Simulation summary

At the r2SCAN level, NiPtRuW (I-4m2, No. 119) shows a DOS within ~0.2 eV of E_F of 0.850 states/eV per atom, a Fermi velocity averaged over the Fermi surface of 3.303 10⁵ m/s, an unscreened plasma energy averaged over polarisation directions of 4.647 eV, an in-plane Drude plasma frequency of 4.454 eV, a c-axis Drude plasma frequency of 5.012 eV and a directionally averaged resistivity–mean free path product of 10.50 10⁻¹⁶ Ω m².